First-principles data

Compound, Theory, Remark, Result
SiBr(CH3)3* → Si(CH3)3* + Br* on Mo(110), harmonic transition-state theory on optB88-vdW//rev-vdW-DF2, the same calculation in rev-vdW-DF2 missed its lab check on barriers, "log10 kf(200 °C) in s⁻¹ 9.3; log10 kf(300 °C) in s⁻¹ 9.8; log10 kf(400 °C) in s⁻¹ 10.2; log10 kb (s⁻¹ per site, unit coverages) at 300 °C -3.0; log10 of the reaction probability per gas-surface collision at 300 °C 0.0"
CCHCCH2O* → CCHCCHO* + H* on Ru(10-11), harmonic transition-state theory on RPBE//rev-vdW-DF2, -, "log10 kf(200 °C) in s⁻¹ 10.7; log10 kf(300 °C) in s⁻¹ 11.2; log10 kf(400 °C) in s⁻¹ 11.6; log10 kb (s⁻¹ per site, unit coverages) at 300 °C 5.2"